Calculated properties

Compound & Space group & Method & Formation energy per atom [eV/atom] \\
\hline
rhombohedral MnTi2(PO4)3 & R-3c, #167 & r2SCAN+U & -2.76 \\
orthorhombic La5FeAu2 & Pbam, #55 & r2SCAN & -0.39 \\
hexagonal Ti3Rh2IrGa3 & P-62m, #189 & r2SCAN & -0.80 \\
ZrNi2As & P63/mmc & r2SCAN & -0.67 \\
cubic FeSn3Se & Pm-3m, #221 & r2SCAN & 0.04 \\
monoclinic C6H14N8O4S2 & C2/c, #15 & r2SCAN+rVV10 & -0.45 \\
monoclinic Rb2S2O3·H2O & C2/m, #12 & r2SCAN & -1.47 \\
monoclinic Pd4Cu2Au5 & C2/m, #12 & r2SCAN & -0.03 \\